compound, space group, system, functional, remark, total magnetic moment per cell [Bohr magnetons], maximum local spin moment [Bohr magnetons]
SrPbTi2O6, P4mm, "Cl substituting for O (4-fold site), 16.7% Cl", AM05+U, -, 1, 0.889
Hf3Si3N8, R3, "neutral N vacancy (next to 2 Si), 28-atom cell", DFT (PBE), -, 0.999, 0.098
LiAlS2, R3m, "Sn substituting for Al, 1 in 7", DFT (PBE), -, 0.996, 0.172
phenacite-type Ge3N4, -, "neutral nitrogen vacancy defect (Vac_{N}) (site 1 of 2), 28-atom cell", DFT-LDA, doubtful, 0.372, 0.113